Computed values

## (101) surface of α-cristobalite SiO2 with 4.9 Q³ silanols/nm², band of the wag of NH2 bonded to N and Ru (mixed with the N-N stretch of NH2 bonded to N and Ru; skeletal bend at Ru bonded to two N and two O; one mode per cell) at the reacting site after the step O-Ru(EtCp)* + N2H4 → O-Ru(NHNH2)* + EtCpH (earlier: Ru(EtCp)(dmpd) binds at O-H and loses dmpd as Hdmpd; dmpd = 2,4-dimethylpentadienyl), 1.6 nm² cell
r2SCAN+rVV10 results
remark: not checked against measurements; the product may have lower forms
IR intensity per cell from the dynamic dipole normal to the surface: 14 km/mol